monoclinic RbKH4N2 [Pm], +1.5% axial strain along [100] at fixed cross-section by HSE06 -> calculated smallest direct gap 3.698 eV
monoclinic PbHg5S6 [Pm] by HSE03 -> calculated smallest direct gap 1.050 eV